Computed values

Within optB88-vdW, monoclinic HfS2 (space group C2/m) is found to have a cell volume per atom of 22.7 Å^3/atom.
Within r²SCAN+rVV10, monoclinic CuScSrTe3 (space group P2_1/m) is found to have a cell volume per atom of 28.5 Å^3/atom.